Calculated properties

Nb2TiZn (P4mm) / r²SCAN / interband part of Im ε(ω) at a photon energy of 3 eV 17 / interband part of Im ε(ω) at a photon energy of 5 eV 11